First-principles data

Q: What does DFT-r2SCAN give for rhombohedral NiPt (space group R-3m, no. 166)?
A: The principal component of the electric field gradient at the nickel site is -2.68 ×10²¹ V/m², the nickel electric field gradient (EFG) asymmetry parameter is 0.00, the unsigned quadrupole coupling constant (QCC) of Ni is 10.5 MHz and the frequency of the uppermost Ni NQR line is 5.25 MHz.

Task: estimate the r²SCAN+rVV10 result for monoclinic RbIBr<sub>4</sub> (space group C2/c, no. 15).
Answer: minimum iodine–bromine bond distance d<sub>min</sub> 2.68 Å and minimum rubidium–bromine bond distance d<sub>min</sub> 3.51 Å